trigonal Ge2Sb2Te5 (0001) with a tetragonal Ni3P (110) overlayer by r²SCAN+rVV10 => smallest cross-interface atomic separation 2.52 angstrom, interface dipole potential 0.439 eV
Cd5SeS4 [I-4] by r2SCAN => bulk elastic modulus 59 GPa
P212121 BaSiO3(001) on Fm-3m CaF2(110) by r²SCAN+rVV10 with HSE06 band edges => valence-band edge of BaSiO3 above that of CaF2 2.58 eV, conduction-band edge of BaSiO3 above that of CaF2 -0.450 eV
P4/mmm TiAl(110) on P4/mmm MnPd(001) by r²SCAN+rVV10 => smallest cross-interface atomic separation 2.78 angstrom, Φ(TiAl) − Φ(MnPd) -0.249 eV
I41/amd Sn(110) on Fm-3m ThSe(100), fit 2 by r²SCAN+rVV10 => work of separation (WoS) 1.21 J/m^2, smallest cross-interface atomic separation 3.19 angstrom, Φ(Sn) − Φ(ThSe) 1.85 eV
Ir5CrMg2B2 [P4/mbm] by r2SCAN => shear modulus of elasticity 118 GPa, elastic modulus (E) 302 GPa
cubic CaO (100) with a tetragonal TiAl (101) overlayer by r²SCAN+rVV10 (remark: this method failed a lab check: work of separation) => work of separation (WoS) 1.05 J/m^2
rhombohedral BaSnF6 (11-20) with a hexagonal Nd (0001) overlayer by r²SCAN+rVV10 => smallest cross-interface atomic separation 2.25 angstrom, interface dipole potential -0.723 eV